First-principles data

We ran r2SCAN+SOC on mobile holes (h⁺) in Sr3CaHf4O12 (Pm) and found that its highest power factor over relaxation time (300 K) is 19 ×10¹⁰ W/(m K² s), its highest power factor over relaxation time (600 K) is 31 ×10¹⁰ W/(m K² s) and its highest power factor over relaxation time (900 K) is 35 ×10¹⁰ W/(m K² s).
When mobile electrons in InGaSnF6 (P3m1) is calculated with r2SCAN+SOC, the highest power factor over relaxation time (300 K) is 5.2 ×10¹⁰ W/(m K² s), the highest power factor over relaxation time (600 K) is 19 ×10¹⁰ W/(m K² s) and the highest power factor over relaxation time (900 K) is 35 ×10¹⁰ W/(m K² s).
When mobile electrons in yttrium trifluoride (P63/m) is calculated with r2SCAN+SOC, the highest power factor over relaxation time (300 K) is 5.3 ×10¹⁰ W/(m K² s), the highest power factor over relaxation time (600 K) is 19 ×10¹⁰ W/(m K² s) and the highest power factor over relaxation time (900 K) is 33 ×10¹⁰ W/(m K² s).
When electrons in Cu2HgGeSe2S2 (C2) is calculated with r2SCAN+SOC (remark: The undoped crystal's own electrons and holes change the coefficient by 10 μV/K or more up to 10¹⁸ per cm³ at 300 K, up to 10¹⁹ at 600 K and up to 10¹⁹ at 900 K, and the second set's often at heavier doping and lower temperature too. Those values hang on the gap, and on giving electrons and holes the same relaxation time. r2SCAN usually makes a gap too narrow. HSE06 gives these bands a gap of 0.74 eV), the highest power factor over relaxation time (with a coefficient of at least 100 microvolt per K, 300 K) is 0.62 ×10¹⁰ W/(m K² s) and the highest power factor over relaxation time (with a coefficient of at least 100 microvolt per K, 600 K) is 2.4 ×10¹⁰ W/(m K² s).
We ran r2SCAN+SOC on mobile electrons in huntite-type yttrium gallium borate and found that its highest power factor over relaxation time (with a coefficient of at least 100 microvolt per K, 300 K) is 7.3 ×10¹⁰ W/(m K² s).
We ran r2SCAN+SOC on holes in Sr3BiAs (Pmmn) (remark: The undoped crystal's own electrons and holes change the coefficient by 10 μV/K or more up to 10¹⁹ per cm³ at 900 K, and the second set's often at heavier doping and lower temperature too. Those values hang on the gap, and on giving electrons and holes the same relaxation time. r2SCAN usually makes a gap too narrow. HSE06 gives these bands a gap of 0.89 eV) and found that its highest power factor over relaxation time (300 K) is 4.1 ×10¹⁰ W/(m K² s), its highest power factor over relaxation time (600 K) is 9.5 ×10¹⁰ W/(m K² s) and its highest power factor over relaxation time (900 K) is 15 ×10¹⁰ W/(m K² s).
When electrons in RbNdSe2 (R-3m) is calculated with HSE06 hybrid DFT, the highest power factor over relaxation time (300 K) is 12 ×10¹⁰ W/(m K² s), the highest power factor over relaxation time (600 K) is 33 ×10¹⁰ W/(m K² s) and the highest power factor over relaxation time (900 K) is 59 ×10¹⁰ W/(m K² s).
We ran HSE06+SOC on mobile holes (h⁺) in AgCuAl2S4 (I-42m) and found that its highest power factor over relaxation time (with a coefficient of at least 100 microvolt per K, 300 K) is 11 ×10¹⁰ W/(m K² s).
When holes in BaCd2Ge2 (I4/mmm) is calculated with r2SCAN+SOC (remark: The undoped crystal's own electrons and holes change the coefficient by 10 μV/K or more up to 10²¹ per cm³ at 300 K, up to 10²¹ at 600 K and up to 10²¹ at 900 K, and the second set's often at heavier doping and lower temperature too. Those values, of which some even have their sign reversed, hang on the overlap, and on giving electrons and holes the same relaxation time. r2SCAN can close a real gap), the highest power factor over relaxation time (300 K) is 1.9 ×10¹⁰ W/(m K² s), the highest power factor over relaxation time (600 K) is 2.2 ×10¹⁰ W/(m K² s) and the highest power factor over relaxation time (900 K) is 1.4 ×10¹⁰ W/(m K² s).
We ran r2SCAN+SOC on mobile electrons in Cu2MgSiSe2S2 (Fmm2) and found that its highest power factor over relaxation time (with a coefficient of at least 100 microvolt per K, 300 K) is 1.9 ×10¹⁰ W/(m K² s) and its highest power factor over relaxation time (with a coefficient of at least 100 microvolt per K, 600 K) is 5.8 ×10¹⁰ W/(m K² s).
We ran r2SCAN+SOC on mobile electrons in BaMgAsF (P4/nmm) and found that its highest power factor over relaxation time (with a coefficient of at least 100 microvolt per K, 900 K) is 16 ×10¹⁰ W/(m K² s).
We ran HSE06+SOC on mobile electrons in ScSbO4 (Cmmm) and found that its highest power factor over relaxation time (300 K) is 2.6 ×10¹⁰ W/(m K² s), its highest power factor over relaxation time (600 K) is 7.4 ×10¹⁰ W/(m K² s) and its highest power factor over relaxation time (900 K) is 14 ×10¹⁰ W/(m K² s).